[PBEsol+SOC] monoclinic AlFeMnB₂ (C2/m): net spin moment = 0.39 μB/atom
[DFT-PBEsol] Pt5Al (Cmmm), (010) surface, 17.5 Å film: electronic density of states near the Fermi level (within about 0.2 eV) = 0.765 states/eV per atom
[PET-OMAD-S (machine-learned potential)] orthorhombic Zn₃Au₂Y₃ (Cmcm): V/N = 20.7 Å^3/atom
[DFT-r2SCAN] tetragonal InPt₂Hf₂Sb (I-42d): C33 = 225.6 GPa, C44 = 77.18 GPa, isotropic Poisson ratio (VRH) = 0.302, polycrystalline longitudinal sound velocity = 4.346 km s⁻¹, isotropic aggregate V_S = 2.316 km s⁻¹, Debye temperature from elastic constants = 278.1 K
[MS1] monoclinic Pb₄SSeTe₂ (P2/m), neutral Pb monovacancy (next to 2 S, 1 Se and 3 Te), 32-atom simulation cell, with respect to the elemental phases (remark: doubtful: it includes the strain energy of another functional's geometry): E_f = 2.06 eV
[r2SCAN+SOC] Sc4InGaN2 (P-6m2), (11-20) surface, 8.0 Å film: calculated energy gap = 0.00 eV
[DFT-r2SCAN] cubic SnNiLaLi (F-43m): V/N = 19.4 Å^3/atom
[DFT-r2SCAN] CaMg6Y (P4/mmm), neutral Y-on-Ca antisite, 32-atom cell, from the pure elements: E_f = -0.20 eV
[rSCAN] RbK3Sn2I12 (P1) (remark: doubtful: it includes the strain energy of another functional's geometry): heat of formation = -1.14 eV per atom
[DFT-r2SCAN] HfW3N2 (P4mm): a-axis length = 3.105 angstrom, lattice parameter c = 7.822 angstrom
[DFT-PBEsol] monoclinic K₂H₂VOF₅ (C2/c): largest single-site spin moment (m_max) = 1.576 μ_B
[DFT-HSE06] Y2AsSb (P63/mmc), (11-20) surface, 6.2 Å film: calculated energy gap = 0.51 eV